Calculations on C₄H₄N₂NiO₁₀V₄ (space group Cmcm) with r²SCAN+rVV10 yield a valence band edge splitting ΔEv between spin channels of 1.76 eV and a spin splitting between the conduction band edges of 0.18 eV. With r2SCAN, we obtain for SrAl₂As₂ (space group P2/m) an elastic stiffness constant C46 of 5.5 GPa.